Simulation summary

## B2Al4P3Sb3 (P-4m2)
PET-MAD-S 1.6+D3(BJ) (machine-learned potential) results
remark: without LO-TO splitting
highest-frequency Γ mode without LO–TO splitting: 585 1/cm

## Ag2HgGeS4 (I-42m)
r2SCAN results
electron effective mass m*: 0.11 m_e

## C6H14Cl2N2O2Zn (P-1), P = 6 GPa
r2SCAN+D3(BJ) results
electron effective mass m*: 2.92 m_e

## PtIn2 (I4/mcm)
LDA results
density of electronic states g(E) within roughly 0.4 eV on either side of the Fermi level: 0.406 states/eV per atom

## Zr3GeP (Cmcm)
HSEsol results
calculated energy band gap: 0.00 eV

## L12 TiPd3
rMS-RPBEl results
calculated energy band gap: 0.00 eV

## LaPd4Al3 (C2/m), (0001) biaxial strain, ε = -2%
PET-OMat-S (machine-learned potential) results
strain energy: 9.085 meV/atom
average in-plane stress (σxx + σyy)/2 (tensile > 0): -4.139 GPa

## Sc4Co2NiZn (R-3m), [1-100] axis strained uniaxially by +4.5%
r2SCAN results
cell length a: 4.611 Å
unit cell dimension c: 21.75 Å
ρ_calc: 5.415 g/cc
avg. NN distance rNN: 2.670 Å
minimum first-shell distance around Ni: 2.654 Å
largest Ni–ligand distance in the first coordination shell: 2.830 Å